DFT results

a-InGaO (In:Ga = 1:2), O atom (bonded to 1 In and 2 Ga; to 2 In and 2 Ga without the defect; 2.65 Å from the defect) at an O vacancy holding one H (charge -1; as H on metal; the missing O was bonded to 4 Ga; nearest metals Ga at 1.7 Å, Ga at 2.0 Å, Ga at 2.2 Å, Ga at 2.2 Å and Ga at 3.3 Å) | DFT (r2SCAN) (remark: not checked against measurements; a learned potential made the glass; it may ionize in a larger cell; metals trap two of the electrons, and in HSE06 such forms are almost never as stable as charge +1; without the cell's charged background, about 0.2 eV higher per unit of positive charge; with the core hole its sign may differ) | O 1s XPS binding energy shift (initial-state approximation) referenced to the mean of all O sites in the defect-free film -0.63 eV | O 1s BE shift (initial state only, same atom, defective minus pristine) -0.51 eV
CH<sub>2</sub>CO* fragmentation step giving CH<sub>2</sub>* + CO* on an Ru(10-15) slab | RPBE//rev-vdW-DF2 (remark: the saddle is mainly another motion than the bond's breaking) | activation barrier relative to the adsorbed reactant 0.25 eV | transition-state energy relative to the gas-phase reactant -1.02 eV
amorphous oxide with a metal composition of In:Ga:Zn = 5:1:3, O atom (of a hydroxyl; neighbours In at 2.17 Å (which has 6 O), In at 2.24 Å (6 O), In at 2.34 Å (6 O); H at 0.973 Å; 0.97 Å from the defect) at an O vacancy holding two H (charge +2; as one H on metal and a hydroxyl; the missing O was bonded to 3 In and 1 Zn; nearest metals In at 2.0 Å, In at 2.5 Å, In at 2.6 Å, Zn at 2.6 Å and In at 3.6 Å) | HSE06 on r2SCAN geometries (remark: such values missed their lab check; a learned potential made the glass) | NQCC C_Q for ¹⁷O -5.93 MHz | electric-field-gradient (EFG) asymmetry η 0.37
non-crystalline HfO<sub>2</sub> with 6.7 surface OH groups per square nanometer, reaction O-[C4H12NSi]* + Hf(NMe2)4 → O-Hf(NMe2)3* + [C4H12NSi]NMe2 (Hf(NMe2)4 = tetrakis(dimethylamido)hafnium) at a full inhibitor layer of bis(dimethylamino)dimethylsilane (bound by SiMe2(NMe2)2 + H* → SiC4H12N* + C2H7N; 1.7 per nm²), A = 1.19 nm², P = 10 Pa | transition-state theory on HSE06-D3(BJ)//r2SCAN+rVV10 (remark: not checked against measurements; a higher saddle may lie on the way; an unconfirmed saddle; one patch of a glass that a learned potential made; other bonds change too; with estimated vibrations) | log10 k<sub>fwd</sub> (k<sub>fwd</sub> in s⁻¹, adsorbed reactant) at 250 °C -12.8